tetragonal SrFe2PAs in I4mm by PBEsol+DMFT => largest lasting moment of a d shell in the paramagnet 0.277 μB, largest instantaneous moment of a d shell 1.742 μB
CrZn6 in I4/mmm by PBEsol+DMFT => largest lasting moment of a d shell in the paramagnet 1.358 μB, largest instantaneous moment of a d shell 2.398 μB
A15 V3Ge, As replacing Ge (As_Ge), 1 out of 8 by PBEsol+DMFT => largest lasting moment of a d shell in the paramagnet 0.298 μB, largest instantaneous moment of a d shell 1.885 μB
trigonal Ba3FeBi2O9 in P-3m1, neutral interstitial O (O_i), cell size N_atoms = 30 by PBEsol+DMFT => largest lasting moment of a d shell in the paramagnet 4.417 μB, largest instantaneous moment of a d shell 4.487 μB
tetragonal Ni6Zn2C in P4/mmm by PBEsol+DMFT => largest lasting moment of a d shell in the paramagnet 0.127 μB, largest instantaneous moment of a d shell 1.012 μB, mass enhancement of the quasiparticles 1.549
tetragonal LaRhPF(100) in P4/nmm, 9.7-Å-thick slab by PBEsol+DMFT => largest lasting moment of a d shell in the paramagnet 0.043 μB, largest instantaneous moment of a d shell 1.212 μB, mass enhancement of the quasiparticles 1.046
NiZnGeO4 in Cmcm, S substituting for O (2-fold site), 1 in 16 by PBEsol+DMFT (remark: not the ground state) => largest lasting moment of a d shell in the paramagnet 1.890 μB, largest instantaneous moment of a d shell 1.919 μB
8H-SiC, Pd replacing Si (Pd_Si) (site 1 of 4), dopant: Pd, 3.12% by PBEsol+DMFT => largest lasting moment of a d shell in the paramagnet 0.140 μB, largest instantaneous moment of a d shell 0.979 μB
tetragonal ScCo4Sb2 in P4_2/mnm, Lu replacing Sc (Lu_Sc), 1 out of 4 by PBEsol+DMFT => largest lasting moment of a d shell in the paramagnet 0.559 μB, largest instantaneous moment of a d shell 1.506 μB
tetragonal CrPt3 in I4/mmm, neutral Pt antisite on the Cr site (Pt_Cr), cell size N_atoms = 32 by PBEsol+DMFT => largest lasting moment of a d shell in the paramagnet 3.309 μB, largest instantaneous moment of a d shell 3.623 μB
hexagonal TiCo6Sn6 in P6/mmm by PBEsol+DMFT => largest lasting moment of a d shell in the paramagnet 0.583 μB, largest instantaneous moment of a d shell 1.736 μB, mass enhancement of the quasiparticles 1.526
LaRh3B2 in P6/mmm by PBEsol+DMFT => largest lasting moment of a d shell in the paramagnet 0.031 μB, largest instantaneous moment of a d shell 1.247 μB, mass enhancement of the quasiparticles 1.055
monoclinic Hf2Zr3TiN6 in C2/m, Sc replacing Hf (Sc_Hf), 1 out of 6 by PBEsol+DMFT => largest lasting moment of a d shell in the paramagnet 0.125 μB, largest instantaneous moment of a d shell 1.425 μB
hexagonal CrIr2(10-10) in P-62m, 6.2-Å-thick slab by PBEsol+DMFT => largest lasting moment of a d shell in the paramagnet 2.627 μB, largest instantaneous moment of a d shell 3.176 μB
tetragonal FeBiO4 in I4_1md, neutral vacancy on the O sublattice (V_O) (2-fold site), cell size N_atoms = 36 by PBEsol+DMFT => largest lasting moment of a d shell in the paramagnet 4.553 μB, largest instantaneous moment of a d shell 4.601 μB
6H-BaFeO3 in P6_3/mmc by PBEsol+DMFT => largest lasting moment of a d shell in the paramagnet 4.504 μB, largest instantaneous moment of a d shell 4.558 μB
D019 Ti3In, Pb replacing In (Pb_In), 1 out of 6 by PBEsol+DMFT => largest lasting moment of a d shell in the paramagnet 0.235 μB, largest instantaneous moment of a d shell 1.697 μB
hexagonal HfPtZn in P-62m, vanadium replacing Hf, dopant: V, 11.1% by PBEsol+DMFT => largest lasting moment of a d shell in the paramagnet 2.409 μB, largest instantaneous moment of a d shell 2.877 μB
α-GeTe in R3m, Fe substituting for Ge, 6.25% Fe by PBEsol+DMFT => largest lasting moment of a d shell in the paramagnet 3.867 μB, largest instantaneous moment of a d shell 3.898 μB
tetragonal NbNi4P2(001) in P4_2/mnm, 3.5-Å-thick slab by PBEsol+DMFT => largest lasting moment of a d shell in the paramagnet 0.120 μB, largest instantaneous moment of a d shell 1.740 μB, mass enhancement of the quasiparticles 1.522
orthorhombic VNbO4 in Pmma by PBEsol+DMFT => largest lasting moment of a d shell in the paramagnet 1.878 μB, largest instantaneous moment of a d shell 2.157 μB
tetragonal Ti2WAl in P4/mmm by PBEsol+DMFT => largest lasting moment of a d shell in the paramagnet 0.076 μB, largest instantaneous moment of a d shell 1.612 μB, mass enhancement of the quasiparticles 1.093
MnAl, (100) slab, ~8 Å thick, indexed on the ordered crystal's axes, outermost Al replaced by In by PBEsol+DMFT => largest lasting moment of a d shell in the paramagnet 2.879 μB, largest instantaneous moment of a d shell 3.193 μB
tetragonal YRh2Sn in I4/mmm by PBEsol+DMFT => largest lasting moment of a d shell in the paramagnet 0.046 μB, largest instantaneous moment of a d shell 1.171 μB, mass enhancement of the quasiparticles 1.082